First-principles data

With DFT-PBEsol, we obtain for Co7Pt (Fm-3m, no. 225) a plasma energy (carriers by spin, majority) of 4.5 eV, a states at Fermi level (carriers by spin, majority) of 0.15 per eV per atom, an electron phonon coupling lambda (carriers by spin, majority) of 0.084, a transport electron phonon coupling (carriers by spin, majority) of 0.083, a plasma energy (carriers by spin, minority) of 4.2 eV and a states at Fermi level (carriers by spin, minority) of 1.21 per eV per atom. Calculations on In4Sb3Se (I-42m, no. 121) with PBEsol + SOC yield a plasma energy (a) of 3.1 eV and a plasma energy (c) of 2.5 eV. With PBEsol + SOC, we obtain for LiLaSn2 (Cmcm) a plasma energy of 2.9 eV, a root mean square Fermi speed of 0.52 ×10⁶ m/s, a states of both spins at Fermi level of 0.29 per eV per atom, an electron phonon coupling lambda of 0.38, a transport electron phonon coupling of 0.37 and a phonon energy below which half of the transport coupling lies of 9.0 meV. With DFT-r2SCAN, we obtain for BPd4Sr (Pnma, no. 62) a plasma energy of 3.3 eV, a root mean square Fermi speed of 0.51 ×10⁶ m/s, a states of both spins at Fermi level of 0.26 per eV per atom, an electron phonon coupling lambda of 0.20, a transport electron phonon coupling of 0.19 and a phonon energy below which half of the transport coupling lies of 13 meV. Calculations on TiW3 (Immm, no. 71) with DFT-r2SCAN yield a plasma energy (a) of 6.3 eV, a plasma energy (b) of 6.0 eV and a plasma energy (c) of 4.8 eV. Calculations on Ag2LaMg5 (Immm, no. 71) with DFT-r2SCAN yield a plasma energy (a) of 5.6 eV, a plasma energy (b) of 4.4 eV and a plasma energy (c) of 5.2 eV. With DFT-PBEsol, we obtain for CoPd8 (I4/mmm, no. 139) a plasma energy (carriers by spin, majority) of 4.7 eV, a states at Fermi level (carriers by spin, majority) of 0.32 per eV per atom, an electron phonon coupling lambda (carriers by spin, majority) of 0.12, a transport electron phonon coupling (carriers by spin, majority) of 0.12, a plasma energy (carriers by spin, minority) of 3.1 eV and a states at Fermi level (carriers by spin, minority) of 1.24 per eV per atom. Calculations on WP2 (Cmc21) with PBEsol + SOC yield a plasma energy of 2.3 eV, a root mean square Fermi speed of 0.38 ×10⁶ m/s, a states of both spins at Fermi level of 0.20 per eV per atom, an electron phonon coupling lambda of 0.21, a transport electron phonon coupling of 0.19 and a phonon energy below which half of the transport coupling lies of 31 meV. Calculations on ordered ScSe0.25S0.75 (P6_3/mmc, no. 194) with DFT-r2SCAN yield a plasma energy of 2.9 eV, a root mean square Fermi speed of 0.39 ×10⁶ m/s, a states of both spins at Fermi level of 0.39 per eV per atom, an electron phonon coupling lambda of 0.37, a transport electron phonon coupling of 0.42 and a phonon energy below which half of the transport coupling lies of 19 meV. With DFT-r2SCAN, we obtain for BCNiZr (P4/nmm, no. 129) a plasma energy of 4.7 eV, a root mean square Fermi speed of 0.44 ×10⁶ m/s, a states of both spins at Fermi level of 0.48 per eV per atom, an electron phonon coupling lambda of 0.58, a transport electron phonon coupling of 0.64 and a phonon energy below which half of the transport coupling lies of 27 meV. Calculations on NbRh3 (Pm-3m) with DFT-r2SCAN yield a plasma energy of 5.8 eV, a root mean square Fermi speed of 0.61 ×10⁶ m/s, a coupling weighted logarithmic mean phonon energy of 21 meV, a coupling weighted root mean square phonon energy of 22 meV, a lambda times mean square phonon energy of 120 meV² and a phonon energy below which half of lambda lies of 22 meV. With DFT-r2SCAN, we obtain for Nb3B4 (Immm) a plasma energy of 5.8 eV, a root mean square Fermi speed of 0.71 ×10⁶ m/s, a states of both spins at Fermi level of 0.27 per eV per atom, an electron phonon coupling lambda of 0.35, a transport electron phonon coupling of 0.36 and a phonon energy below which half of the transport coupling lies of 30 meV. With DFT-r2SCAN, we obtain for LaY2Cu2Al7 (R-3m) a plasma energy (a) of 4.0 eV and a plasma energy (c) of 3.4 eV. Calculations on N2OTi6 (P-31m, no. 162) with DFT-r2SCAN yield a plasma energy (a) of 2.7 eV and a plasma energy (c) of 3.7 eV. With DFT-r2SCAN, we obtain for AgPrSb2 (P4/nmm, no. 129) a plasma energy of 4.6 eV, a root mean square Fermi speed of 0.92 ×10⁶ m/s, a states of both spins at Fermi level of 0.25 per eV per atom, an electron phonon coupling lambda of 0.33, a transport electron phonon coupling of 0.53 and a phonon energy below which half of the transport coupling lies of 12 meV. With DFT-r2SCAN, we obtain for InMgY (P-62m, no. 189) a plasma energy of 1.7 eV, a root mean square Fermi speed of 0.47 ×10⁶ m/s, a coupling weighted logarithmic mean phonon energy of 14 meV, a coupling weighted root mean square phonon energy of 16 meV, a lambda times mean square phonon energy of 22 meV² and a phonon energy below which half of lambda lies of 16 meV.